formula  space group  system  theory  remark  theoretical band gap [eV]  measured
intermetallic Y$_4$PtZn$_2$Al (11$\bar{2}$0) surface  R$\bar{3}$m  5.0 Å slab  HSE06  -  0.00  -
AsRhS (001) surface  P2$_1$3  11.5 Å slab  HSE06  -  0.87  bulk AsRhS (phase not stated): band gap 1.2 eV
scandium gallium aluminum nitride (Sc$_2$Ga$_3$AlN$_6$)  Cmmm  (010) surface, 6.4 Å slab  TM  doubtful: the gap is so narrow that the bands may be crossed or inverted  0.11  -
Hf2Mn3Fe  P63/mmc  (10-10) surface, 4.2 Å film  vdW-DF2  -  0.00  -
intermetallic Pd$_2$Au$_2$AgCu$_2$ (001) surface  C2/m  11.8 Å slab  r²SCAN+SOC  -  0.00  -
intermetallic Mg$_2$Tl (10$\bar{1}$0) surface  P$\bar{6}$2m  7.0 Å slab  HSEsol  -  0.00  -
intermetallic NbNi$_2$Al$_5$ (100) surface  I4/mmm  3.9 Å slab  PBEsol+DMFT  -  0.00  -
tin sulfide (SnS)  P4/nmm  (001) surface, 11.5 Å slab  r2SCAN  -  1.28  bulk SnS (Pnma): band gap 1.06 eV (single crystal, 300 K, indirect, XPS and IPES)
zinc indium tin antimonide (ZnIn$_2$SnSb$_4$)  I$\bar{4}$2m  (100) surface, 16.0 Å slab  HSE06  -  0.79  -
At$_2$Bi$_3$LiO$_4$ (110) surface  Amm2  4.0 Å slab  HSE06  -  2.71  -
intermetallic Mg$_2$Ga (10$\bar{1}$0) surface  R32  9.2 Å slab  HSE06  -  0.00  -
Ag$_2$AsPRb$_4$  Amm2  -  HLE16  -  1.89  -
Cd$_3$S$_4$Se$_2$Zn$_3$  C2  -  HSE12  -  2.60  -
intermetallic Y$_3$RhGa$_3$Sn$_2$ (10$\bar{1}$0) surface  P$\bar{6}$2m  18.6 Å slab  PBEsol  -  0.00  -
intermetallic Y$_2$AuAg$_3$ (110) surface  P4mm  7.8 Å slab  PBEsol  -  0.00  -
tantalum molybdenum sulfide (Ta$_2$Mo$_3$S$_{10}$)  Cm  -  HISS  -  0.00  -
CGeSiSn  Pmm2  -  MS1  -  0.00  -
HfZr5C4  C2/m  (100) surface, 20.8 Å film  HSE06  -  0.00  -
cuprite (Cu$_2$O)  -  (311) surface, 7.6 Å slab  r2SCAN  doubtful: the gap is so narrow that the bands may be crossed or inverted  0.08  bulk Cu2O (cubic, Pn-3m): band gap 2.17 eV (298 K)
niobium manganese silicide (Nb$_2$MnSi$_2$)  P4/mbm  -  r²SCAN+rVV10  not the ground state  0.00  -
TiRh8  I4/mmm  -  HSE06  -  0.00  -
intermetallic TiNb$_2$Mo$_6$ (010) surface  P$\bar{1}$  13.3 Å slab  mTASK  -  0.00  -
cesium aluminum gallium hydride (Cs$_4$AlGa$_3$H$_8$)  Cm  -  r2SCAN  -  1.20  -
intermetallic HfNb$_2$Ir$_9$  P$\bar{3}$m1  -  revTPSS  -  0.00  -